Simulation summary

* adsorbate-free Mo(110), C atom (bonded to H, 2 C and Ru, and to Mo of the surface) of intact adsorbed Ru(EtCp)2, surface coverage 0.89 nm⁻²: PBEsol ΔSCF on r2SCAN+rVV10 geometries (remark: not checked against measurements; partly dissociated, with a bond stretched by over 18%) core-level C 1s binding-energy shift (relative to C bonded to H, 2 C and Ru in gaseous Ru(EtCp)2, 1.43, 1.43 and 2.18 Å from its heavy neighbours, after adding the adsorbate-free surface's work function) -0.89 eV